Simulation summary

1. gaseous BMe3(SMe2), name: (dimethyl sulfide)trimethylboron: ωB97M-V//ωB97X-D3(BJ) change in the cation's energy on relaxing from the neutral's geometry -0.95 eV
2. gaseous Cr(CO)4(NH3), name: amminetetracarbonylchromium: ωB97M-V//ωB97X-D3(BJ) (remark: a ground state's spin is unsure) change in the cation's energy on relaxing from the neutral's geometry -0.66 eV
3. gaseous SeMe(NHtBu), name: (tert-butylamido)(methyl)selenium: ωB97M-V//ωB97X-D3(BJ) (remark: the ion is at best metastable) change in the cation's energy on relaxing from the neutral's geometry -0.87 eV
4. gaseous V(NtBu)Cl3, name: (tert-butylimido)trichlorovanadium: ωB97M-V//ωB97X-D3(BJ) (remark: the ion is at best metastable) change in the cation's energy on relaxing from the neutral's geometry -0.46 eV
5. gaseous VEt3(OH), name: triethyl(hydroxo)vanadium: ωB97M-V//ωB97X-D3(BJ) change in the cation's energy on relaxing from the neutral's geometry -0.41 eV, change in the anion's energy on relaxing from the neutral's geometry -0.48 eV
6. gaseous AsH2(hmds), name: (bis(trimethylsilyl)amino)arsine: ωB97M-V//ωB97X-D3(BJ) change in the cation's energy on relaxing from the neutral's geometry -0.82 eV
7. gaseous W(CO)5(py), name: pentacarbonyl(pyridine)tungsten: ωB97M-V//ωB97X-D3(BJ) change in the cation's energy on relaxing from the neutral's geometry -0.23 eV, change in the anion's energy on relaxing from the neutral's geometry -0.16 eV